Computed values

Q: What does PBEsol give for monoclinic Mo₂TaVC₂ (Cm)?
A: The average of the 3 shortest interatomic distances from the Mo site is 2.095 Å.